First-principles data

Within RPBE//rev-vdW-DF2, the decomposition of adsorbed Ni(CH₃CH(CH₃)NCHCHNC(CH₃)CH₃) to an adsorbed Ni atom and adsorbed CH₃CH(CH₃)NCHCHNC(CH₃)CH₃ on the Al-terminated (101̄1) surface of Ni₂Al₃ is found to have a transition-state energy relative to the adsorbed reactant of 0.60 eV.